We ran HSE06@PBE on the (010) surface of orthorhombic Al3 As1 P2 (Imm2) (5.9 Å thick film) and found that its computed band gap is 0.8 eV.
We ran DFT-LDA on a (001) slab of niobium carbide (ca. 9 Å thick, outermost niobium exchanged for hafnium) and found that its computed band gap is 0.0 eV.
When Cs6KRbBr4I4 (C2/m) is calculated with HSE06@PBE, the computed band gap is 4.8 eV.
When tetragonal Au2 Hg1 Si1 Te4 (I-42m) is calculated with GGA-PBEsol, the computed band gap is 0.0 eV.
When otavite (cadmium carbonate) (R-3c) is calculated with B3LYP, the computed band gap is 5.1 eV.
When the (11-20) surface of rhombohedral C1 In2 Te1 (R3m) (8.0 Å thick film) is calculated with HSE, the computed band gap is 1.1 eV.
When the (10-10) surface of In2Bi (P63/mmc) (9.5 Å film) is calculated with GGA-PBE, the computed band gap is 0.0 eV.
When the (001) surface of Mg6SiSn2 (Immm) (21.0 Å film) is calculated with HSE, the computed band gap is 0.5 eV.